harmonic transition-state theory on rev-vdW-DF2 gives splitting of chemisorbed AlH₃ into adsorbed AlH₂ and a hydrogen adatom on Al-terminated θ-CuAl₂(001) (remark: this method missed its lab check on barriers; the saddle is mainly another motion than the bond's breaking) a log10 k_fwd (s⁻¹) at 200 °C of 9.2, a log10 k_fwd (s⁻¹) at 300 °C of 9.9, a log10 k_fwd (s⁻¹) at 400 °C of 10.5, a common logarithm of the rate constant of the back reaction in s⁻¹ per site, at 300 °C and unit coverages of 10.8 and a reactive sticking coefficient at 300 °C (log10) of 0.0.
B3LYP-D4/C-PCM with 12 explicit outer waters gives aqueous [Ni(C2H4NO2)(OH)(H2O)3] (octahedral, triplet, ligand bound by 1 amine N and 1 carboxyl O; ligand, in any protonation state: glycinate) a dav(Ni–O_carboxyl) of 2.086 Å, an average bond distance between Ni and the amine N of the ligand of 2.090 Å, an average Ni–O(hydroxide) bond length of 2.051 Å, a mean Ni–O(aqua) distance of 2.145 Å, a number of solute–outer water hydrogen bonds with the solute as donor of 6 and a H-bond count with outer waters (solute as acceptor) of 6.
r2SCAN-D4/SMD//B3LYP-D4 with 12 explicit outer waters predicts that the aqueous half-reaction [Sn(H2PO4)(OH)3(H2O)2] + 2 H⁺ + 2 e⁻ ⇌ [Sn(HPO4)(H2O)3] + 2 H2O (ligand, in any protonation state: phosphate) (remark: the method's mean absolute error on like measurements is 0.30 V) has a standard reduction potential vs. SHE of 0.11 V.
CCSD(T)//PBE0-D3(BJ) predicts that the gas-phase reaction Ir(MeCp)(CO)2 + NH3 → Ir(NH2)(CO)2 + MeCpH (remark: not checked against measurements; the saddle lies below the separated products; the barrier from the reactants' complex may be much higher) has an apparent enthalpy barrier of the single step at 298 K, relative to infinitely separated reactants of 117.1 kJ mol⁻¹.